r2SCAN predicts that Be2AlGaSi2N6 [No. 1] has a formation energy of -1.31 eV/atom.
rMS-RPBEl predicts that Ti2VMoC4 [No. 12] (remark: doubtful: it includes the strain energy of another functional's geometry) has a formation energy of -0.59 eV/atom.
r2SCAN gives UCu2P2O10 [No. 12] a formation energy of -2.23 eV/atom.
PET-OMAD-S+D3(BJ) (machine-learned potential) predicts that Bi2Sb2Se3 [No. 166] has a formation energy of -0.27 eV/atom.
r²SCAN+SOC gives Au2B2S2TeSe [No. 5] a formation energy of -0.03 eV/atom.
mBEEF predicts that Sc4Sb2PSe [No. 123] has a formation energy of -1.28 eV/atom.
r2SCAN predicts that Cd2Sn3S3Se2 [No. 166] has a formation energy of -0.50 eV/atom.
r2SCAN gives Zr2WC2 [No. 127] a formation energy of -0.38 eV/atom.